tetragonal MgFe<sub>2</sub>Rh<sub>3</sub> (P4/mmm) by r²SCAN → small-sphere absorption in water over the 400–700 nm range 10 μm²/μm³, small-sphere absorption in water over the 700–1350 nm range 3.6 μm²/μm³
BaSrCa2Au (P4/mmm) by r²SCAN → small-sphere absorption in water over the 400–700 nm range 59 μm²/μm³, small-sphere absorption in water over the 700–1350 nm range 7.3 μm²/μm³
tetragonal CaAu<sub>2</sub>GaAl (P4/nmm) by r²SCAN → small-sphere absorption in water over the 400–700 nm range 23 μm²/μm³, small-sphere absorption in water over the 700–1350 nm range 3.5 μm²/μm³
tetragonal Mg<sub>2</sub>ZnGa (P4/mmm) by r²SCAN → small-sphere absorption in water over the 400–700 nm range 10 μm²/μm³, small-sphere absorption in water over the 700–1350 nm range 0.84 μm²/μm³
tetragonal Ca<sub>2</sub>NiCu<sub>3</sub>Ge<sub>4</sub> (P-4m2) by r²SCAN → small-sphere absorption in water over the 400–700 nm range 27 μm²/μm³, small-sphere absorption in water over the 700–1350 nm range 4.5 μm²/μm³
monoclinic La<sub>2</sub>PtAu (P2<sub>1</sub>/m) by r²SCAN → small-sphere absorption in water over the 400–700 nm range 23 μm²/μm³, small-sphere absorption in water over the 700–1350 nm range 7.2 μm²/μm³
monoclinic Pt<sub>2</sub>AlSi (P2<sub>1</sub>/m) by r²SCAN → small-sphere absorption in water over the 400–700 nm range 15 μm²/μm³, small-sphere absorption in water over the 700–1350 nm range 9.7 μm²/μm³
Sr3CrN3 (P63/m) by r²SCAN → small-sphere absorption in water over the 400–700 nm range 13 μm²/μm³, small-sphere absorption in water over the 700–1350 nm range 4.6 μm²/μm³
Sr2Mg (I4/mmm) by r²SCAN → small-sphere absorption in water over the 400–700 nm range 52 μm²/μm³, small-sphere absorption in water over the 700–1350 nm range 7.1 μm²/μm³
monoclinic BaTl<sub>4</sub> (C2/m) by r²SCAN → small-sphere absorption in water over the 400–700 nm range 14 μm²/μm³, small-sphere absorption in water over the 700–1350 nm range 4.1 μm²/μm³
tetragonal Y<sub>2</sub>MgS<sub>3</sub> (I4/mmm) by r²SCAN → small-sphere absorption in water over the 400–700 nm range 34 μm²/μm³, small-sphere absorption in water over the 700–1350 nm range 7.9 μm²/μm³
tetragonal La<sub>2</sub>Ag<sub>3</sub>AuGa<sub>4</sub> (P-4m2) by r²SCAN → small-sphere absorption in water over the 400–700 nm range 25 μm²/μm³, small-sphere absorption in water over the 700–1350 nm range 5.6 μm²/μm³